Calculated properties

Crystal & Case & Method & Remark & Shortest bond length Ga-C [Å] & Longest bond length Ga-C [Å] & Bond length Ga-N (to the surface) [Å] & Height above the adsorbate-free surface's top heavy atom [Å] \\
\hline
adsorbate-free β-Si3N4(0001) & Ga atom (bonded to 2 C, and to N of the surface) of intact adsorbed GaEt3, at a coverage of 0.67/nm² & r2SCAN+rVV10 & the surface is metastable, as it has a lower form; partly dissociated, with a bond stretched by over 18%; at best metastable, as a reacted form is lower & 1.95 & 2.00 & 1.93 & 1.6 \\